Calculated properties

| compound | space group | theory | result |
|---|---|---|---|
| CuAlTe2 | I-42d | at 0 K, r2SCAN | maximum rij^S 2.70 pm/V; highest ratio of constant-strain n³r to relative permittivity along the field 6.71 pm/V; clamped Pockels figure of merit n³r maximised over direction 67.9 pm/V |
| tetragonal CuInSiTe4 | #82 | at 0 K, r2SCAN+rVV10 | maximum rij^S 5.96 pm/V; maximum clamped electro-optic figure of merit n³r 203.1 pm/V; clamped n³r/ε in the optimal direction (ε parallel to the applied field) 16.06 pm/V |